rutile SnO2 (P42/mnm), Co on Sn's site, charge 0, spin 1/2, about D2h symmetry, nucleus: Sn with 6 O at 2.06 to 2.07 Å, 5.85 Å from the atom with the most spin, mean of 4 alike by PBEsol on HSE06 geometries (remark: the isotropic part lacks core polarization) → Fermi contact term of the ¹¹⁹Sn hyperfine interaction -0.31 MHz, anisotropic part (A∥ − a)/2 of the ¹¹⁹Sn hyperfine interaction -0.11 MHz